Simulation summary

Within PET-OMat-S (machine-learned potential), Au<sub>4</sub>PbSiP<sub>2</sub>As<sub>2</sub> (space group Amm2) is found to have a lowest optical phonon frequency at Γ (imaginary shown as negative) of -55.10 1/cm.
Within PBE, Ga2AsSb (space group P3m1) (on the lattice of Al2AsSb) is found to have a lowest optical phonon frequency at Γ (imaginary shown as negative) of 44.00 1/cm.
SnSiO<sub>4</sub> (space group Cmmm) ((001) biaxial strain, ε = -0.5%) was studied in rigid-ion Morse (force field), where its lowest optical phonon frequency at Γ (imaginary shown as negative) equals -221.4 1/cm.
Pt<sub>2</sub>AgCu<sub>5</sub> (space group Cmmm) was studied in SevenNet-l3i5 (machine-learned potential), where its lowest optical phonon frequency at Γ (imaginary shown as negative) equals 68.20 1/cm.